DFT results

Calculations on In2GaAl3N6 (R3) with hybrid DFT (HSE06) yield a calculated largest eigenvalue gap in the neighborhood of the Fermi level of 2.778 eV and a calculated energy separation between the highest filled and lowest empty states of 2.778 eV.
Calculations on a neutral In-on-Mg antisite in MgIn2GeO6 (R3) (40-atom cell) with DFT-PBEsol yield a calculated largest eigenvalue gap in the neighborhood of the Fermi level of 1.837 eV and a calculated energy separation between the highest filled and lowest empty states of 0.000 eV.
With DFT (LDA), we obtain for phosphorus on the germanium site (PGe) in MgSrGe (No. 62) (1/8 substitution) (remark: doubtful) a total spin magnetic moment of the cell of 0.003 μ_B and a max. atomic spin moment ms of 0.000 μ_B.
Calculations on VW3Pd2 (P4mm) with vdW-DF2 (remark: doubtful: it includes the strain energy of another functional's geometry) yield a mixing energy relative to V2Pd and W2Pd in the P4/nmm structure of 22.57 meV per atom.